Computed values

With rev-vdW-DF2, we obtain for the reaction Ni(CH2CHCH2)(Cp)* → Ni(CH2CHCH2)* + (Cp)* on Ni/Si-terminated NiSi(111) precovered with 1.9 (Cp) per nm² (cell cross-section 1.54 nm^2) (remark: a lower path may have been missed) a dTS(Ni-C), breaking bond of 3.46 Å, a ν_imag of the transition state (magnitude, slab frozen) of 33 cm^-1, a net QTAIM charge on the adsorbate in the transition state of -1.19 e and a ΔZPE‡ (forward) of -0.10 eV. Calculations on Zn at the (21-31) twin boundary in hcp Ru (1.07 solute atoms per nm²) with r²SCAN (remark: this method missed its lab check) yield a min. E_seg, E(most stable segregation site) − E(most stable site in bulk Ru) of -0.63 eV. Calculations on the Sn–Nb complex (Sn_{Hf}–Nb_{Hf}) in m-HfO2 (charge -2, spin 1/2, about C1 symmetry, nucleus: Hf with 7 O at 2.06 to 2.26 Å, 3.42 Å from the atom with the most spin) with r2SCAN on HSE06 geometries yield an atomic spin population (Voronoi partitioning) of 0.007 electrons. Calculations on an O atom (bonded to 1 In, 1 Ga and 1 Zn; 2.54 Å from the defect) at an O vacancy holding one H (charge +1; as H on metal; the missing O was bonded to 2 In, 1 Ga and 1 Zn; nearest metals Ga at 1.9 Å, Zn at 2.1 Å, In at 2.3 Å, In at 2.7 Å and In at 3.2 Å) in amorphous InGaZnO_x (In/Ga/Zn molar ratio 3/2/1) with LAK on r2SCAN geometries (remark: such values missed their lab check; a learned potential made the glass) yield an electric quadrupole coupling constant C_Q of the O-17 nucleus of 2.36 MHz. With RPBE//r2SCAN+rVV10, we obtain for the reaction H2 → H* + H* (dissociative adsorption) on W(110)-(2×1)-O surface (0.5 ML, threefold hollow sites) (periodic surface cell, 1.13 nm²) (remark: r2SCAN+rVV10 missed its lab check on barriers; a barrierless path may exist) an activation barrier relative to the adsorbed state of 0.22 eV, a transition-state energy relative to the separated reactants of 0.25 eV, a reverse activation energy of 0.88 eV and an overall kinetic barrier (largest cumulative energy climb between any state and a later one) of 0.25 eV. Calculations on an In atom (bonded to 5 O; 3.13 Å from the defect) at interstitial H (charge -1; as H on metal; nearest metals Zn at 1.9 Å, Ga at 2.0 Å, In at 2.1 Å, In at 3.1 Å and In at 3.1 Å) in amorphous In-Ga-Zn oxide (In:Ga:Zn = 10:1:1) with HSE06 on r2SCAN geometries (remark: such values missed their lab check, which had only other elements; a learned potential made the glass; usually not the lowest form at this charge) yield a C_Q(¹¹⁵In) of -387 MHz. Calculations on Ge–H bond cleavage in GeH3-H via acid hydrolysis with H3O⁺ in water (1 M etchant, +3 explicit H2O, direct reaction, no adduct formed) with ωB97M-V/SMD//B3LYP-D4 (remark: this method missed its lab check; the change with temperature is unreliable; ωB97M-V's barriers for Ge and SiGe are far above those from measured etch rates) yield an overall free-energy barrier ΔG‡ (80 °C, largest climb from the reactants or any earlier minimum) of 152.6 kJ/mol, a log10 of the Eyring rate constant per bond (s⁻¹) at 80 °C and 1 M etchant of -9.7, an overall free-energy barrier ΔG‡ (160 °C, largest climb from the reactants or any earlier minimum) of 164.2 kJ/mol and a log10 of the Eyring rate constant per bond (s⁻¹) at 160 °C and 1 M etchant of -6.8. With BEEF-vdW on rev-vdW-DF2 geometries, we obtain for an ordered monolayer of the phosphonic acid C12H27O3P (R-PO(OH)2 → RPO3H* + ½ H2, R = dodecyl) on clean (001) surface of tetragonal, β-Mo2N-structured W2N (Γ = 3.64 molecules nm⁻², 2/cell) (remark: not checked against measurements) a work function of the bare surface of 4.18 eV. With HSE06-D3(BJ)//r2SCAN+rVV10, we obtain for the etch step (*O)SiF3 + HF(g) + NH3(g) → *OH + NH3(g) + SiF4(g) (HF breaking the last Si-O back bond, with NH3 as the proton's relay; once the site has reacted with 2 HF) on amorphous SiO2 surface with 1.4 free OH/nm² (Si center with bond distances of 1.56, 1.57 and 1.58 Å to F and 1.59 Å to O before reaction, 1.59 Å bond cleaved, 1.45 nm² simulation cell) (remark: r2SCAN+rVV10 missed its lab check on barriers; a barrierless path may exist; a higher saddle may lie on the way; one patch of a glass that a learned potential made; one site of one small amorphous model; the saddle covers only a later part of the step; the surface is metastable, as it has a lower form) a ΔE‡ relative to the initial state of the path of 0.38 eV, a transition-state energy relative to the separated reactants of -0.97 eV and a maximum energy increase from any state to any later state along the reaction path, counting desorption of 1.38 eV. With RPBE//r2SCAN+rVV10, we obtain for the etch step H(g) → H (on the site's neighbour Si), with the surface's Ge-Si parted (the first reaction of H• near the Si-Si back bond of (*GeF)(*Si)2SiF) on Si0.5Ge0.5(100)-(2×1), with one F on each dimer atom (near the site: one Si that starts bonded to Si at 2.35, Ge at 2.40, Ge at 2.40 and Ge at 2.40 Å, 1.22 nm² cell) (remark: not checked against measurements; one random arrangement of the alloy) a product energy minus the sum of the isolated reactant energies of -1.15 eV. With LDA + Landauer transport, we obtain for Mn substituting for Sc at the Σ3 (112)[1-10] symmetric tilt grain boundary of L1₂ Al3Sc (solute coverage of 1.22 nm⁻²) (remark: the same calculation in r2SCAN missed its lab check on pure metals' clean boundaries; what a magnetic solute adds depends strongly on the functional; may not be converged) a RA of the spin-up channel alone of 3.84 fΩ m² and a spin-down resistance-area product of 3.77 fΩ m². Calculations on the reactant complex of the gas-phase reaction HfCl4 + Si(OH)3(Si(OH)3) → Hf(Si(OH)3)Cl3 + SiCl(OH)3 (singlet; second reactant: a molecular model of an oxygen vacancy, which is an Si-Si bond; surface modeled: silica) with r2SCAN-D4//ωB97X-D3(BJ) (remark: not checked against measurements) yield an enthalpy change from the free reactants at 298 K of -125.2 kJ/mol.